DFT results

At the r2SCAN+rVV10 with HSE06 band edges level, 1L-tin diselenide/1L-tellurium dioxide shows a conduction band discontinuity ΔE_c (positive if higher in SnSe₂) of -2.080 eV.
At the r2SCAN+rVV10 level, Sr(111) on ZrO2(101) (tetragonal zirconia structure) shows an equilibrium interfacial distance d_0 of 1.84 Å.
At the r2SCAN+rVV10 level, the face-centered cubic platinum(100)/monoclinic magnesium molybdate (110) interface (remark: this method failed a lab check: work of separation) shows a work of separation per unit area of 0.77 J/m^2.
According to r2SCAN+rVV10, Pm-3m ThTe(110) on F-43m GaN(110) (remark: this method failed a lab check: work of separation) has a work of separation per unit area of 1.92 J/m^2.
At the DFT-r2SCAN level, Ni occupying the Ti site at the junction of C49 TiSi₂(021) with Si(110) (sheet concentration of 1.19×10¹⁴ atoms/cm²) (remark: another sort of site lies lower; a nearly equal site gives another shift; an idealized interface; this method failed its lab check) shows an electron barrier height of 0.59 eV and a Schottky barrier height for holes of 0.19 eV.
At the HSE06 with r2SCAN's spin-orbit shift level, 1L-tin monosulfide/1L-gallium telluride shows a theoretical band gap of GaTe of 2.105 eV and a theoretical band gap of SnS of 2.126 eV.
According to r2SCAN+rVV10, Pmn21 WTe2(001) on R-3m Bi2Se3(0001) (remark: this method failed a lab check: work of separation) has a work of separation per unit area of 0.28 J/m^2.
According to r2SCAN+rVV10, the tantalum diselenide/ML tin monosulfide junction has an unrelaxed work of separation W_sep of 0.391 J/m^2, a monolayer–substrate separation of 3.078 Å, a contact work function of 5.595 eV and a shift of the vacuum level caused by the 2D overlayer of -0.657 eV.
At the r2SCAN with HSE06 band edges level, a copper monotelluride contact to gallium phosphide (110) (remark: this method failed its lab check) shows a φ_Bn of 1.67 eV and a φ_Bp of 0.56 eV.
According to r2SCAN+rVV10 with HSE06 band edges, orthorhombic hafnium monosilicide (110)/stannite-type silver zinc tin sulfide (001) (remark: this method failed a lab check: a barrier's change between two metals on one substrate) has a φ_Bn of 0.34 eV and a φ_Bp of 0.98 eV.
At the r2SCAN with hybrid band edges level, the gallium nitride/a-Hf₀.₇Ga₀.₃O₁.₈₅ interface (remark: a learned potential made the glass; this method failed a lab check: barrier for electrons) shows a CBO (Hf₀.₇Ga₀.₃O₁.₈₅ minus GaN) of 1.718 eV.
At the r2SCAN+rVV10 level, the tetragonal dinickel boride (110)/orthorhombic Fe₃Al₂Si₄(010) interface shows a work of separation per unit area of 4.30 J/m^2, a minimum atom–atom distance between film and substrate of 2.18 Å and a contact potential difference Φ(Ni₂B) − Φ(Fe₃Al₂Si₄) of 0.88 eV.
At the r2SCAN with hybrid band edges level, the 4H-SiC/a-Zr₀.₆Sc₀.₄O₁.₈ interface (remark: a learned potential made the glass; this method failed a lab check: barrier for electrons) shows a CBO (Zr₀.₆Sc₀.₄O₁.₈ minus 4H-SiC) of 0.436 eV.
At the r2SCAN+rVV10 with HSE06 band edges level, hexagonal cobalt(101̄1)/half-Heusler YNiSb(110) (remark: this method failed a lab check: a barrier's change between two metals on one substrate) shows a φ_Bn of 0.13 eV and a φ_Bp of 0.27 eV.
At the r2SCAN+rVV10 with HSE06 band edges level, the M-LiTa₃O₈(010)/trigonal lithium hexafluorozirconate (101̄0) heterojunction shows a valence band discontinuity ΔE_v (positive if higher in LiTa₃O₈) of 3.13 eV and a conduction band discontinuity ΔE_c (positive if higher in LiTa₃O₈) of -0.95 eV.
At the r2SCAN+rVV10 with HSE06 band edges level, NaCl-type indium monotelluride (110)/cubic pyrochlore calcium pyroniobate (110) (remark: this method failed a lab check: a barrier's change between two metals on one substrate) shows a φ_Bn of 0.20 eV and a φ_Bp of 2.73 eV.